Computed values

With PBEsol, we obtain for the band of the antisymmetric Si-N stretch of N bonded to Hf and two Si (one mode per cell) at the reacting site after the step N-H* + HfI4 → N-HfI3* + HI on β-phase Si$_3$N$_4$ (0001) surface with areal densities of 6.0 NH$_2$/nm² and 6.0 NH/nm² (supercell cross-section 1.5 nm²) (remark: not checked against measurements; the product may have lower forms) a per-cell infrared absorption intensity for light polarized normal to the surface of 42 km/mol.
With PBEsol + defect scattering theory, we obtain for the N$_\text{i}$-V$_\text{Ru}$ associate in ruthenium (P6$_3$/mmc) an orientationally averaged specific residual resistivity (dilute limit) of 9.64 μΩ cm per at.%.
Calculations on the reaction Si3H8* → SiH3SiH2SiH2* + H* on Co/Si-terminated CoSi(100) precovered with 2.6 acac per nm² (1.56 nm² cell, acac: acetylacetonate) with rev-vdW-DF2 yield a r(Si···H) of the scissile bond in the transition structure of 2.57 Å, a modulus of the imaginary harmonic frequency of the transition structure on a rigid slab of 433 cm^-1, a net atomic Bader charges summed over the adsorbate in the transition state of -0.08 e and a ZPE correction to the forward barrier of -0.06 eV.
With r2SCAN ΔSCF on r2SCAN+rVV10 geometries, we obtain for a Cl atom (in Cl2HOV; bonded to V; one of 2 alike) of the adsorbed product of the step O-VCl3* + H2O → O-VCl2(OH)* + HCl (earlier: VCl4 binds at O-H and loses Cl as HCl) on α-cristobalite SiO$_2$(101) slab with single (Q3) silanols at a coverage of 4.9 nm⁻² (0.61 nm⁻² coverage) (remark: its lab check passed, but had no case like this; the product may have lower forms) an E$_B$(Cl 2p3/2) (adsorbate-free surface E$_{vac}$ = 0, calibrated to one experimental line) of 204.62 eV.
Calculations on Ge self-diffusion along the Σ9 (221)[1-10] symmetric tilt grain boundary in diamond-cubic Ge (charge 0) with PBEsol (remark: not checked against measurements) yield a Ge monovacancy formation energy of 2.36 eV and a Ge self-interstitial formation energy of 2.10 eV.
Calculations on the C$_\text{As}$-Si$_\text{Al}$ associate in zinc blende aluminum arsenide (charge 0, C3v symmetry, local vibrational mode: the 3rd highest of 5 found about its light atoms, mostly of atoms other than the defect's Si and C, 2-fold degenerate, in a phonon gap) with r2SCAN (remark: further local modes may be missing) yield a KE(Al)/KE(mode) for Al at 2.09 Å from defect C (maximum over 3 such atoms) of 0.23, a kinetic energy distribution (KED) fraction for the 2nd most contributing of 3 Al atoms located 2.09 Å from the defect C of 0.23, a fraction of the mode's kinetic energy on an Al atom 2.09 Å from the defect's C (3rd largest fraction among 3 such atoms) of 0.23, a fraction of the mode's kinetic energy on a nearby As atom (larger contribution of 2 such atoms) of 0.04, a squared amplitude of the normalized mass-weighted eigenvector on a nearby As atom (smaller value of 2 such atoms) of 0.04 and a mode kinetic energy fraction on the defect Si of 0.03.
With rev-vdW-DF2, we obtain for TaCp(NH) adsorbed on N-terminated ε-TaN(10-11) a d$_{min}$(Ta–N), adsorbate Ta to surface N of 2.06 Å, a d$_{min}$(Ta_ads-Ta_surf) of 2.82 Å, a d$_{min}$(C–Ta), adsorbate C to surface Ta of 2.68 Å, a d$_{min}$(N–Ta), adsorbate N to surface Ta of 2.15 Å, a longest Ta-C bond length in the adsorbate of 2.43 Å and a max. C-C bond length (adsorbate) of 1.46 Å.
Calculations on Ir_i in amorphous HfAl$_2$O$_5$ (charge: 0, configurational average over supercells) with r2SCAN+rVV10 on r2SCAN geometries (remark: not checked against measurements; a learned potential made the glass; a lower path may be missing; the glass settles at the lowest site, which raises the barrier) yield a migration barrier over 10 Å from the lowest-energy site of 2.64 eV.
Calculations on indium replacing tantalum at the pure screw (1/2)⟨111⟩ dislocation in tantalum (Im$\bar{3}$m) (Burgers vector b = 1/2⟨111⟩, ξ = ⟨111⟩, linear defect density of 1 per 8.5 Å) with PBEsol yield a shortest bond length of In at the dislocation core of 2.83 Å, a Löwdin atomic charge of In at the dislocation core of -0.73 e, a separation between the most favourable binding site and the centre of the dislocation core of 3.0 Å and an excess Voronoi volume of its most stable site in the clean dislocation core of 0.6 %.
Calculations on 2H-phase MoSe$_2$ (P63/mmc) with 6.25% substitution of Sb for Se (dopant density 2.0×10²¹ cm⁻³) (bulk layered material, ordered neutral dopants, lattice constants fixed at pristine r2SCAN+rVV10 values, SOC neglected) with HSE06 on r2SCAN+rVV10 geometries (remark: this method missed its lab check) yield a computed change in E$_g$ on adding as many holes to the undoped host in jellium of -0.051 eV.
With r2SCAN, we obtain for the 17 O atoms (those within 4 Å of the defect) at an O vacancy with one H 3.5 Å away (charge -1; as H on metal; the missing O was bonded to 2 In and 1 Zn; the metals nearest to the vacant site are In at 1.6 Å, Zn at 1.7 Å, Zn at 1.8 Å, In at 3.6 Å and Zn at 4.0 Å) in amorphous In-Ga-Zn oxide (In:Ga:Zn = 2:1:2) (remark: not checked against measurements; a learned potential made the glass; metals trap two of the electrons, and in HSE06 such forms are almost never as stable as charge +1; without the cell's charged background, about 0.2 eV higher per unit of positive charge) a mean O 1s ΔBE (initial state, same atoms, defective minus defect-free) of -0.07 eV.
With r2SCAN molecular dynamics, we obtain for a primary Si recoil in disilicon dinitride oxide (sinoite structure, c < b < a, PKA bonded to 3 N and 1 O, 200-atom cell, 0 K, recoil along [-0.25 0.69 1], 46° from the nearest bond direction, impact parameter 0.5 Å to the O atom 3.3 Å ahead) (remark: this method missed its lab check in oxides; from the kinematics of one head-on collision with a free atom) an E$_{min}$ of Xe ions to transfer E$_d$ (any surviving defect) of 77.2 eV and a minimum incident electron energy to transfer the threshold displacement energy (any surviving defect) of 409 keV.
With PBEsol on HSE06 geometries, we obtain for the Fe$_\text{Mg}$ defect in magnesium oxide (Fm$\bar{3}$m) (charge +1, spin 5/2, about Oh symmetry, nucleus: Fe with 6 O at 2.05 Å, part of the defect and with the most spin) (remark: transition-metal guests' couplings missed their lab check; the orbital term is left out, and may be large) an A$_{iso}$(⁵⁷Fe) of -16.6 MHz and an axial component T of the ⁵⁷Fe hyperfine tensor (A∥ = a$_{iso}$ + 2T) of 0.00 MHz.
Calculations on inward O diffusion at stepped Rh(211) (O coverage 5.6 nm⁻² (4 per cell), least strongly bound atom, lowest-energy adsorption site → lowest-energy subsurface site (depth ≤ 2.15 Å), others stay on the surface) with BEEF-vdW on rescaled rev-vdW-DF2 geometries (remark: not checked against measurements) yield an overall energy barrier without zero-point correction of 2.29 eV.
With ωB97X-D3(BJ), we obtain for the metathesis reaction PtHCl(CO)$_2$ + SiH$_4$ → PtH$_2$(CO)$_2$ + SiH$_3$Cl in the gas phase a first reactant's reacting Pt–Cl bond length of 2.29 Å, a Mayer bond order in reactant 1 of the Pt–Cl bond involved in the reaction of 0.80, a Hirshfeld stockholder charge of the first reactant's platinum atom of 0.22 e, a length of the reacting Si–H bond in the second reactant of 1.48 Å, a MBO(Si–H) for the reacting bond in the second reactant of 0.96 and a net atomic charge of Si in the second reactant from Hirshfeld analysis of 0.29 e.
With PBEsol at r2SCAN's lattice, we obtain for the B$_\text{Ga}$-O$_\text{As}$ associate in cubic gallium arsenide (charge -1, Cs symmetry, local vibrational mode: the highest of 4, mainly a stretch of O-B) a harmonic mode frequency ω (64-site supercell, Brillouin zone sampled at one point) of 1258 cm^-1.
With PBEsol, we obtain for the band of the Si-Cl stretch of Cl bonded to Si (mixed with the motion of the slab's own bonds; one mode per cell) at the reacting site after the step GaCl3(g) → GaCl2* + Cl* (at two bonded surface atoms (bare Si and bare Si)) on otherwise H-covered Si(110) (1.3 nm² cell) (remark: not checked against measurements; the product may have lower forms) a per-cell infrared absorption intensity for light polarized normal to the surface of 7.5 km/mol.
Calculations on Co substituting for Ru at the Σ7 (321)[-111] symmetric tilt grain boundary in CsCl-type RuAl (substituting on the most open Ru site, one solute atom per 1.00 nm²) with r2SCAN (remark: not checked against measurements) yield an impurity segregation energy with respect to a substitutional lattice site in bulk RuAl (negative if bound) of 0.33 eV.
Calculations on V_O with added H near the a-La$_2$O$_3$/a-SiO$_2$ interface (at a depth of 1.8 Å in amorphous La$_2$O$_3$ from interface 1) with r2SCAN (remark: one site in one model; the defect moves or rebonds away from this site; a lower structure may be missing; the passivant doesn't stay bonded at the defect; includes a wider rearrangement of the stack; an unsure charge correction; not checked against measurements) yield an energy required to remove the H atom to a free atom, with the Fermi level at the VBM of amorphous La$_2$O$_3$ of 4.58 eV and a dissociation energy for release of a free H atom, E$_F$ at midgap of a-La$_2$O$_3$ of 2.72 eV.
With r2SCAN, we obtain for a Ga atom (bonded to 4 O; 3.36 Å from the defect) at interstitial H (charge -1; as a hydroxyl; nearest metals Ga at 2.4 Å, Ga at 2.6 Å, Ga at 3.0 Å, Ga at 3.4 Å and Ga at 3.4 Å) in amorphous Ga2O3 (remark: not checked against measurements; a learned potential made the glass; metals trap two of the electrons; includes a lasting rearrangement of the glass; without the cell's charged background, about 0.2 eV higher per unit of positive charge; with the core hole its sign may differ) a Ga 1s XPS binding energy shift (initial-state approximation) referenced to the mean of all Ga sites in the defect-free film of -0.29 eV and an initial-state ΔBE(Ga 1s) vs. the same atom without the defect of -0.01 eV.
With r2SCAN on r2SCAN+rVV10 geometries, we obtain for the reaction La-O + H2 → La-H + H-O of one molecule with one La-O bond in LaAlO$_3$ glass (one typical site with d(La–O) = 2.64 Å, CN(attacked La) = 7 O, CN(leaving O) = 2 Al + 1 La, angles at O = 92° and 113° to this bond) (remark: the same calculation in r2SCAN+rVV10 missed its lab check on reaction energies; a learned potential made the glass; other bonds change too; the search is unsure in glasses with a metal; the attacked bond doesn't fully break) a reaction energy ΔE referenced to the isolated molecule and the bare glass, negative if favorable of 1.56 eV.
With HSE06 on r2SCAN geometries, we obtain for an O atom (bonded to 3 In and 1 Ga; 2.95 Å from the defect) at an O vacancy holding one H (charge +1; as H on metal; the missing O was bonded to 3 In and 1 Ga; nearest metals Ga at 1.8 Å, In at 2.2 Å, In at 2.5 Å, In at 2.8 Å and In at 3.6 Å) in amorphous In-Ga-Zn-O (In:Ga:Zn = 10:1:1) (remark: such values missed their lab check; a learned potential made the glass; the structure isn't a minimum in HSE06) a NQCC C_Q for ¹⁷O of -2.87 MHz.
Calculations on the V_Al–F complex in Ni$_2$Al$_3$ (P$\bar{3}$m1) (vacancy-trapped F, energetically preferred among inequivalent Al sites, 2 Al nearest neighbours, plus one Ni atom transferred from its own site to an Al site, vacancy creation counted, F from F$_2$ gas, extracted Al to the pure element) with r2SCAN+rVV10 on rescaled r2SCAN geometries (remark: not checked against measurements) yield a solution energy without ZPE correction of -0.17 eV and an energy of solution corrected for zero-point vibrations using r2SCAN frequencies of -0.15 eV.
Calculations on the gas-phase oxidative addition Rh(EtCp)(CO) + GeH4 → RhH(EtCp)(GeH3)(CO) with PW6B95-D3(BJ)//ωB97X-D3(BJ) (remark: the same calculation in ωB97M-V missed its lab check on transition metals' reaction enthalpies) yield a ΔH of reaction at 298 K of -196.6 kJ mol⁻¹.